Calculated properties

Calculations on beta-elemental tin [I4_1/amd] with r2SCAN yield a N(E) within ~0.2 eV of EF of 0.442 states/eV per atom, an average band velocity magnitude at EF of 13.26 10⁵ m/s and a total energy with respect to the diamond structure of 125.9 meV atom⁻¹.

With LDA, we obtain for Ni4CoAl5 [P4/mmm] a N(E) within ~0.2 eV of EF of 0.464 states/eV per atom.

Calculations on Ru2Ir3Co [Amm2] (+1% [100] uniaxial strain) with LDA yield a N(E) within ~0.2 eV of EF of 1.109 states/eV per atom, a near-EF spin polarization of 0.89 % and a maximum local spin moment of 0.592 Bohr magnetons.

With r2SCAN, we obtain for AgCo4Ni3 [P3m1] (biaxial ε∥ = -1.5%, (0001) plane) a N(E) within ~0.2 eV of EF of 0.913 states/eV per atom, a near-EF spin polarization of -69.39 %, a maximum local spin moment of 1.877 Bohr magnetons, an energy relative to the unstrained structure of 7.207 meV atom⁻¹ and a direction-averaged in-plane stress σip (positive for tension) of -6.816 GPa.

With EV93, we obtain for V3CP [Cmcm] (biaxial ε∥ = -1%, (001) plane) a N(E) within ~0.2 eV of EF of 0.735 states/eV per atom.

Calculations on BaPtGe2 [R-3m] with r2SCAN+rVV10 yield a N(E) within ~0.2 eV of EF of 0.349 states/eV per atom and an average band velocity magnitude at EF of 6.414 10⁵ m/s.

With PBEsol, we obtain for MnPtPdAl [F-43m] (at 4 GPa) a N(E) within ~0.2 eV of EF of 0.479 states/eV per atom, an average band velocity magnitude at EF of 6.200 10⁵ m/s, a near-EF spin polarization of -20.15 % and a maximum local spin moment of 3.572 Bohr magnetons.

Calculations on ZrNb3C2P2 [P3m1] with HSE12s+SOC yield a N(E) within ~0.2 eV of EF of 0.217 states/eV per atom.

With MS-PBEl, we obtain for PdGaBr6 [P-1] a N(E) within ~0.2 eV of EF of 0.603 states/eV per atom.

Calculations on Ag5SnSb [P4/mmm] with optPBE-vdW yield a N(E) within ~0.2 eV of EF of 0.303 states/eV per atom.

Calculations on Zr3Nb3Ir2 [Pmm2] (shear strain of +2.25% between the [100] and [001] directions) with SOGGA11 yield a N(E) within ~0.2 eV of EF of 0.860 states/eV per atom.

Calculations on WAgCoCu [F-43m] with HSE06 (remark: doubtful) yield a N(E) within ~0.2 eV of EF of 0.403 states/eV per atom and a maximum local spin moment of 2.002 Bohr magnetons.